DFT results

Within r2SCAN+rVV10, AgBe₆Au₁₁O₂₄ (C2/m) is found to have a bulk modulus B of 141 GPa.